formula	case	theory	remark	segregation energy at the most stable site, relative to a substitutional site in bulk Cu (negative = favorable segregation) [eV]
Ni at the Σ5 (210)[001] symmetric tilt grain boundary in fcc Cu	one solute atom per 0.86 nm²	PBEsol	the same calculation in r2SCAN missed its lab check	0.01